Computed values

With LAK with a full core hole on r2SCAN geometries, we obtain for an O atom (neighbours Ga at 1.83 Å (which has 4 O), Zn at 1.88 Å (4 O), In at 2.02 Å (5 O)) in amorphous In-Ga-Zn oxide (In:Ga:Zn = 4:2:3) (defect-free, quenched sample 2, 1 eV broadening, energy scale calibrated to ZnO's measured peak) (remark: not checked against measurements; a learned potential made the glass) an O K-edge XANES peak height (absolute cross section, peak 1 of 2) of 1.12 Mb and a cross section at the 2nd of 2 maxima in the O K-edge NEXAFS of 0.45 Mb.

With LAK with a full core hole on r2SCAN geometries, we obtain for an O atom (neighbours Zn at 1.84 Å (which has 3 O), In at 2.09 Å (6 O), In at 2.11 Å (6 O); 3.0 Å from the defect) at an O vacancy (charge 0; the missing O was bonded to 1 In, 1 Ga and 2 Zn; nearest metals Ga at 1.7 Å, In at 1.8 Å, Zn at 2.5 Å, Zn at 2.6 Å and Ga at 3.4 Å) in amorphous InGaZnO4 (cooled at 270 K/ps) (1 eV broadening, energy scale calibrated to ZnO's measured peak) (remark: not checked against measurements; a learned potential made the glass) an O K-edge XANES peak height (absolute cross section, peak 1 of 2) of 1.08 Mb and a cross section at the 2nd of 2 maxima in the O K-edge NEXAFS of 0.60 Mb.

With r2SCAN with a full core hole, we obtain for an O atom (neighbours Ga at 1.86 Å (which has 4 O), Zn at 1.99 Å (4 O), Zn at 1.99 Å (4 O), In at 2.24 Å (6 O)) in amorphous In-Ga-Zn-O (In:Ga:Zn = 5:1:6) (non-defective cell, melt-quench realization 3, spectrum broadened by 1 eV, photon energies calibrated using the experimental ZnO peak) (remark: not checked against measurements; a learned potential made the glass) an O K-edge XANES peak height (absolute cross section, peak 1 of 3) of 0.97 Mb, a cross section at the 2nd of 3 maxima in the O K-edge NEXAFS of 0.91 Mb and an oxygen K-edge X-ray absorption cross section at peak 3 of 3 of 0.42 Mb.

With r2SCAN with half a core hole, we obtain for an O atom (neighbours Zn at 1.89 Å (which has 3 O), In at 2.18 Å (5 O), In at 2.27 Å (5 O), In at 2.27 Å (5 O); 2.61 Å from the defect) at an O vacancy (charge +2; the missing O was bonded to 2 In and 2 Zn; nearest metals Zn at 2.3 Å, In at 2.6 Å, Zn at 2.8 Å, In at 2.8 Å and Ga at 3.1 Å) in amorphous In-Ga-Zn-O (In:Ga:Zn = 5:1:3) (spectral broadening 1 eV, measured ZnO peak used as the energy calibration standard) (remark: not checked against measurements; a learned potential made the glass; includes a lasting rearrangement of the glass) an O K-edge XANES peak height (absolute cross section, peak 1 of 3) of 1.16 Mb, a cross section at the 2nd of 3 maxima in the O K-edge NEXAFS of 1.08 Mb and an oxygen K-edge X-ray absorption cross section at peak 3 of 3 of 0.60 Mb.

Calculations on an O atom (of a hydroxyl; neighbours In at 2.24 Å (which has 5 O), In at 2.33 Å (6 O), In at 2.37 Å (6 O), Zn at 2.49 Å (5 O); H at 0.972 Å; 0.97 Å from the defect) at interstitial H (charge +1; as a hydroxyl; nearest metals Zn at 2.5 Å, In at 2.7 Å, Zn at 2.7 Å, In at 2.8 Å and Zn at 2.8 Å) in amorphous In-Ga-Zn-O (In:Ga:Zn = 3:1:1) (spectral broadening 1 eV, measured ZnO peak used as the energy calibration standard) with r2SCAN with half a core hole (remark: not checked against measurements; a learned potential made the glass) yield an O K-edge XANES peak height (absolute cross section, peak 1 of 4) of 0.90 Mb, a cross section at the 2nd of 4 maxima in the O K-edge NEXAFS of 1.14 Mb, an oxygen K-edge X-ray absorption cross section at peak 3 of 4 of 1.07 Mb and a σ_abs at the 4th of 4 O K-edge maxima of 0.53 Mb.

Calculations on an O atom (neighbours Zn at 1.89 Å (which has 4 O), In at 2.06 Å (5 O), In at 2.14 Å (5 O), In at 2.52 Å (6 O); 3.4 Å from the defect) at an O vacancy (charge 0; the missing O was bonded to 2 In, 1 Ga and 1 Zn; nearest metals In at 1.5 Å, In at 1.7 Å, Ga at 2.3 Å, Zn at 2.9 Å and Ga at 3.4 Å) in amorphous In-Ga-Zn-O (In:Ga:Zn = 3:1:2) (spectral broadening 1 eV, measured ZnO peak used as the energy calibration standard) with r2SCAN with half a core hole (remark: not checked against measurements; a learned potential made the glass; includes a lasting rearrangement of the glass) yield an O K-edge XANES peak height (absolute cross section, peak 1 of 4) of 0.98 Mb, a cross section at the 2nd of 4 maxima in the O K-edge NEXAFS of 0.89 Mb, an oxygen K-edge X-ray absorption cross section at peak 3 of 4 of 0.78 Mb and a σ_abs at the 4th of 4 O K-edge maxima of 0.52 Mb.

Calculations on an O atom (neighbours In at 2.05 Å (which has 5 O), In at 2.09 Å (5 O), In at 2.18 Å (6 O); 2.54 Å from the defect) at an O vacancy (charge 0; the missing O was bonded to 4 In; nearest metals In at 1.9 Å, In at 2.1 Å, In at 2.2 Å, In at 2.4 Å and Zn at 3.5 Å) in amorphous indium zinc oxide with an atomic In:Zn ratio of 1:1 (spectral broadening 1 eV, measured ZnO peak used as the energy calibration standard) with r2SCAN with half a core hole (remark: not checked against measurements; a learned potential made the glass; it may ionize in a larger cell) yield an O K-edge XANES peak height (absolute cross section, peak 1 of 3) of 0.92 Mb, a cross section at the 2nd of 3 maxima in the O K-edge NEXAFS of 0.97 Mb and an oxygen K-edge X-ray absorption cross section at peak 3 of 3 of 0.43 Mb.

Calculations on an O atom (neighbours Zn at 1.93 Å (which has 4 O), Zn at 1.94 Å (4 O), Zn at 1.94 Å (4 O), In at 2.16 Å (6 O)) in amorphous In-Ga-Zn oxide (In:Ga:Zn = 1:1:4) (defect-free, quenched sample 2, 1 eV broadening, energy scale calibrated to ZnO's measured peak) with r2SCAN with half a core hole (remark: not checked against measurements; a learned potential made the glass) yield an O K-edge XANES peak height (absolute cross section, peak 1 of 4) of 0.83 Mb, a cross section at the 2nd of 4 maxima in the O K-edge NEXAFS of 0.92 Mb, an oxygen K-edge X-ray absorption cross section at peak 3 of 4 of 1.00 Mb and a σ_abs at the 4th of 4 O K-edge maxima of 0.75 Mb.